DFT results

Crystal & System & Theory & Remark & Shift of the electron barrier (positive if the effective work function rises) [eV] \\
\hline
extra O atom at an interstitial site in a stack of monoclinic HfO2(010) between Pt(111) electrodes & 2.9 Å inside the electrode from interface 1, 9.4×10¹³ per cm² & PBEsol & one site in one model; only its sign was checked against measurements & 0.02 \\
interstitial O in a stack of monoclinic HfO2(010) between Mo(110) electrodes with 5.6 more O per nm² & 3.3 Å inside the electrode from interface 1, 9.4×10¹³ per cm² & PBEsol & one site in one model; only its sign was checked against measurements & 0.00 \\
Al on Ti's site in a stack of amorphous SiO2 between TiN(001) electrodes with 1.7 more O per nm² & in the electrode's outer plane at interface 1, at a site bonded to 5 N, 8.6×10¹³ per cm² & HSE06 & one site in one model; only its sign was checked against measurements & 0.01 \\
H on O's site in a stack of amorphous Al2O3 between Mo(110) electrodes & 0.9 Å from the electrode's outer plane at interface 1, at a site bonded to 1 Al + 3 Mo, 8.9×10¹³ per cm² & HSE06 & one site in one model; the defect moves or rebonds away from this site; includes a wider rearrangement of the stack; another form of the defect shifts it differently; only its sign was checked against measurements & -0.12 \\
Al_Ti in the Ti3AlC(001)–m-HfO2(001)–Ti3AlC(001) capacitor stack & in the electrode's outer plane at interface 1, at a site bonded to 4 Al + 1 C + 1 O, 7.5×10¹³ per cm² & LAK & one site in one model; only its sign was checked against measurements & 0.15 \\
Mg on Si's site in a stack of amorphous SiO2 between Mo(110) electrodes with 1.8 more O per nm² & 3.2 Å from the electrode's outer plane at interface 1, in the amorphous SiO2, at a site bonded to 4 O, 8.9×10¹³ per cm² & LAK & one site in one model; includes another atom's leaving its site; includes a wider rearrangement of the stack; only its sign was checked against measurements & -0.09 \\
interstitial H in a stack of amorphous HfO2 between Ru(0001) electrodes & 1.1 Å from the electrode's outer plane at interface 1, 10.5×10¹³ per cm² & LAK & one site in one model; only its sign was checked against measurements & 0.01 \\
interstitial H in a stack of orthorhombic Hf0.5Zr0.5O2 between TiN(111) electrodes & 1.8 Å from the electrode's outer plane at interface 1, 6.3×10¹³ per cm² & HSE06 & one site in one model; the oxide holds a little charge at the Fermi level; run without spin; only its sign was checked against measurements & 0.00 \\
interstitial O in a stack of amorphous ZrO2 between TiN(001) electrodes & 2.0 Å from the electrode's outer plane at interface 2, 8.6×10¹³ per cm² & HSE06 & one site in one model; the defect moves or rebonds away from this site; includes a wider rearrangement of the stack; the oxide holds a little charge at the Fermi level; only its sign was checked against measurements & -0.18 \\
F_O in the TiN(001)/m-HfO2(010)/TiN(001) stack with 3.7 excess O per nm² & 2.0 Å from the electrode's outer plane at interface 1, at a site bonded to 2 Hf + 1 Ti, 9.4×10¹³ per cm² & HSE06 & one site in one model; only its sign was checked against measurements & -0.14 \\
C_O in the W(110)/a-HfO2/W(110) stack with 6.2 excess O per nm² & 1.0 Å from the electrode's outer plane at interface 1, at a site bonded to 1 Hf + 2 W, 8.8×10¹³ per cm² & HSE06 & one site in one model; another form of the defect shifts it differently; only its sign was checked against measurements & -0.03 \\
interstitial N in a TaN(001)/a-HfO2/TaN(001) stack & 2.1 Å from the electrode's outer plane at interface 1, 8.0×10¹³ per cm² & LAK & one site in one model; only its sign was checked against measurements & 0.13 \\